transition-state theory on r2SCAN+rVV10 (no better than guessing on published processes) run on bare W(110) versus amorphous Si₃N₄ with 4.3 NH₂ and 4.3 NH per nm², initial uptake of Mo(CO)6 after the inhibitor butyl(dimethylamino)dimethylsilane (100 Pa; a layer with a one-molecule gap in each cell wherever it stays), precursor at 10 Pa (remark: this method missed its lab check on sticking probabilities; first steps on ideal surfaces, not a film's selectivity; one patch of a glass that a learned potential made; the slab has a lower form; this approach missed its lab check on selectivity; uptake on W(110) is rough) finished: log10 of the uptake rate on W(110) over that on Si3N4 (150 °C) = 11.8, log10 of the uptake rate on W(110) over that on Si3N4 (250 °C) = 10.3, log10 of the uptake rate on W(110) over that on Si3N4 (350 °C) = 9.3